KNa2PSe4 (space group #114) by r2SCAN+rVV10 => ΔE_hull 0.0 meV/atom, cohesive energy (E_coh) 3.15 eV/atom, density ρ 3.50 g/cm^3